DFT results

WS2 (space group P6_3/mmc), 2H structure, tensile strain applied along [0001], other strain components free to relax by r²SCAN+rVV10 => min. W-S distance at max. stress (neighbors defined at zero strain) 2.41 Å, maximum W–S bond length at peak stress (bonds as defined in the unstrained crystal) 2.41 Å